First-principles data

According to HSE06, a missing Zr atom next to a Hf-on-Zr substitution (VZr–HfZr) in monoclinic ZrO2 (space group P2_1/c, #14) (remark: Hf_Zr–v_Zr can rearrange into a lower defect; v_Zr can rearrange into a lower defect) has a binding energy (positive if they attract) (Hf_Zr(0) + v_Zr(-4) → Hf_Zr–v_Zr(-4)) of 0.08 eV.
According to r2SCAN, a Ta-on-Hf substitution next to an Al-on-Hf substitution (TaHf–AlHf) in HfO2 (space group Pca2_1, #29) (remark: some electrons of Al_Hf–Ta_Hf(-6) may be the host's own; Al_Hf–Ta_Hf(-6) may not be converged; some electrons of Ta_Hf(-5) may be the host's own; Ta_Hf(-5) may not be converged) has a binding energy (positive if they attract) (Al_Hf(-1) + Ta_Hf(-5) → Al_Hf–Ta_Hf(-6)) of -0.26 eV.
According to HSE06, a Sr-on-Hf substitution next to an Al-on-Zr substitution (SrHf–AlZr) in HfZrO4 (space group Pc, #7) (an ordered alloy) (remark: the host may rearrange around Al_Zr–Sr_Hf(0)) has a binding energy (positive if they attract) (Al_Zr(0) + Sr_Hf(0) → Al_Zr–Sr_Hf(0)) of 1.46 eV.
At the HSE06 level, a P-on-Si substitution next to a Mg-on-Si substitution (PSi–MgSi) in α-quartz SiO2 (remark: the host may rearrange around Mg_Si(0)) shows a binding energy (positive if they attract) (between neutral defects) of 6.17 eV.